DFT results

| Compound | Symmetry | Theory | Calculated E_g [eV] |
|---|---|---|---|
| triclinic BaNi2TiO6 | No. 2 | r²SCAN+U | 0.0 |